Sr$_{4}$PBiO (space group #107) was studied in GGA-PBEsol (remark: doubtful), where its mean electronic relative permittivity equals 8.652 and its long-wavelength refractive index (mean over directions) equals 2.941.
Within HSE06 hybrid DFT, CaPbZr2O6 (space group Imm2) (remark: doubtful: two programs disagree under PBEsol) is found to have a formation energy of -3.0 eV/atom.
D022 MoNi3 (space group I4/mmm) was studied in GGA-PBEsol (remark: without LO-TO splitting), where its highest zone-center phonon equals 265 cm-1.
Within rVV10, H$_{5}$NBr$_{2}$ (space group #44) (at 2 GPa) (remark: without LO-TO splitting) is found to have a highest zone-center phonon of 3138 cm-1.